Computed values

At the r2SCAN level, M-type LuTaO4 [C2/c] shows a ⟨V$_{Bader}$⟩(Lu) of 11.3 Å³, a ⟨V$_{Bader}$⟩(Ta) of 9.5 Å³ and a ⟨V$_{Bader}$⟩(O) of 12.6 Å³.

At the r2SCAN level, Pt$_2$Zn$_{13}$ [P-1] shows a closest Zn–Zn contact distance of 2.53 Å and a Pt–Zn nearest-neighbor distance of 2.56 Å.

At the r2SCAN level, Ca5Pd2Ga [I4/mcm] shows a perceptual lightness L* of 81, a CIELAB a* of 4, a CIELAB b* of 1 and a C* of 4.

At the r2SCAN+rVV10 level, Yb2Te5O13 [P-1] shows a cohesive energy (E$_{coh}$) of 4.50 eV per atom, a volumetric mass density of 6.71 g/cc and a ΔE$_f$ with SOC of -1.796 eV per atom.

According to r2SCAN, MoIr2Si3 [Pmc21] has a density of states at the Fermi level of 0.72 per eV per atom.

According to r2SCAN shifted to the HSE06 gap, CaGe$_2$O$_6$Zn [C2/c] has an energy at which direct absorption first reaches 1 per micrometre of 4.93 eV, a calculated onset energy in excess of the band gap E$_g$ of 0.04 eV, an energy at which direct absorption first reaches 10 per micrometre of 5.90 eV, a 589 nm absorption coefficient due to k-conserving transitions of 0.00 per μm and a photovoltaic efficiency limit of a 0.5 μm film from direct optical transitions of 0.0 %.

According to r2SCAN, AuPd$_5$Y$_6$ [Immm] has a ⟨V$_{Bader}$⟩(Y) of 15.5 Å³, a ⟨V$_{Bader}$⟩(Pd) of 27.5 Å³ and a ⟨V$_{Bader}$⟩(Au) of 29.6 Å³.

According to r2SCAN, Eu$_3$Ga$_2$P$_4$ [C2/c] has an ε$_2$^inter(3 eV) of 9.8 and an ε$_2$^inter(5 eV) of 12.

At the r2SCAN level, Ge$_2$PS$_3$Y$_6$ [C2/m] shows a perceptual lightness L* of 64, a CIELAB a* of 2, a CIELAB b* of 2 and a C* of 3.

According to r2SCAN, FeMnN$_2$ [I-42d] has a magnetisation μ$_{0M}$ of 0.27 T and a spin polarization P at the Fermi energy of -100 %.

According to r2SCAN, ordered Ba$_{0.5}$Ca$_{0.5}$F$_2$ [I4$_1$/amd] has a V$_{zz}$(Ba) of 6.49 ×10²¹ V/m², a η of the EFG at Ba of 0.00, a magnitude of the Ba quadrupole coupling constant of 37.1 MHz, a position of the highest-frequency peak in the barium NQR spectrum of 18.5 MHz, a V$_{zz}$(Ca) of -0.43 ×10²¹ V/m² and a η of the EFG at Ca of 0.00.

At the r2SCAN+rVV10 level, C$_{13}$H$_{14}$N$_2$O$_4$S$_2$ [P2$_1$] shows a ⟨q$_{Bader}$⟩(C) of -0.05 e, a ⟨q$_{Bader}$⟩(H) of 0.19 e, a ⟨q$_{Bader}$⟩(O) of -1.40 e, a ⟨q$_{Bader}$⟩(N) of -1.43 e and a ⟨q$_{Bader}$⟩(S) of 3.19 e.